{"formula": "BaCo2Ga5", "sg": "Immm", "case": "(100) surface, 4.0 Å film", "xc": "hybrid DFT (HSE06)", "computed E_gap [eV]": 0.00}
{"formula": "tetragonal ZrHf4C2N3 (110) surface", "sg": "#107", "case": "d_slab = 4.6 Å", "xc": "hybrid DFT (HSE06)", "computed E_gap [eV]": 0.00}